Zr3B4S [P63/mmc] by r2SCAN meta-GGA => unscreened plasma frequency ω_p from the r²SCAN functional 3.47 eV, r2SCAN resistivity of a square wire of width 8 nm at 300 K 32.8 uOhm cm, phonon-limited resistivity at 77 K from the Ziman formula (r2SCAN) 0.67 uOhm cm, r2SCAN Drude scattering time τ at 300 K 38.2 fs, temperature coefficient of the phonon-limited resistivity at 300 K in r2SCAN 0.466 % per K, resistivity ratio of the least conductive to the most conductive direction at the r2SCAN level 1.94